Calculated properties

| formula | case | functional | remark | result |
|---|---|---|---|---|
| F-precovered Rh(111) (9.9 F per nm²) with adsorbed Si2H6 | supercell area of 1.01 nm² | optB88-vdW//rev-vdW-DF2 | the same calculation in rev-vdW-DF2 missed its lab check on clean surfaces; it may split as it lands | surface binding energy of the adsorbate, E_b (negative if bound) -1.94 eV |
| Ru(PhEt)(chd) adsorbed on Ru(10-15) precovered with 5.9 O per nm² | 1.69 nm² cell, PhEt: ethylbenzene, chd: 1,3-cyclohexadiene | r2SCAN+rVV10//rev-vdW-DF2 | the same calculation in rev-vdW-DF2 missed its lab check on clean surfaces; a bond is so stretched that an adsorbate may be little more than its pieces; the layer rearranges into a higher form than its reference, and a lower one may exist; the search may have missed a lower arrangement of the layer | surface binding energy of the adsorbate, E_b (negative if bound) -3.80 eV |
| Cl-precovered Mo(110) (8.9 Cl per nm²) with adsorbed HCHO | supercell area of 1.12 nm² | optB88-vdW//rev-vdW-DF2 | the same calculation in rev-vdW-DF2 missed its lab check on clean surfaces; the layer rearranges into a higher form than its reference, and a lower one may exist | surface binding energy of the adsorbate, E_b (negative if bound) -0.63 eV; change in adsorption energy relative to the clean surface (positive = weaker binding) 1.70 eV |
| SiMe3(NMe2) adsorbed on bare Ge(111), with adatoms and rest atoms (2×2) | coverage 0.60 per nm², intact | RPBE-D3//r2SCAN+rVV10 | the same calculation in r2SCAN+rVV10 missed its lab check | adsorption energy, negative when adsorption is favourable -0.67 eV |